Simulation summary

r²SCAN+rVV10 gives orthorhombic YMgAlSe4 [Imma] an electron density of states mass of 0.26 m_e, an effective density of conduction states at 300 K of 3.3e+18 per cm³, a distance to the next conduction band of 1.33 eV, a hole mass of 0.94 m_e, a hole density of states mass of 1.6 m_e and an effective density of valence states at 300 K of 5e+19 per cm³.